Computed values

crystal, space group, functional, result
BaSeS2, P-421m, r²SCAN+rVV10, total magnetic moment per atom 0.00 μB/atom
LuIn3, Pm-3m, "r²SCAN, from the optical spectrum", conduction-electron plasma energy 6.69 eV
LiBeB4N5, Cmcm, hybrid DFT (HSE06), calculated minimum direct band gap 5.37 eV
NaSbO2, C2/c, hybrid DFT (HSE06), calculated energy band gap 2.19 eV
Ca3Zn4Ga7, Immm, DFT (r2SCAN), total magnetic moment per atom 0.00 μB/atom
SbBO3, P21, rev-vdW-DF2, D_calc 4.26 g/cm^3; energy relative to competing phases 57 meV/atom
La2Th, I4/mmm, PBEsol with the coupling to phonons, Sommerfeld constant γ 13.88 mJ/(mol K²)
Cs2MgBeCl6, Fm-3m, hybrid DFT (HSE06), total magnetic moment per atom 0.00 μB/atom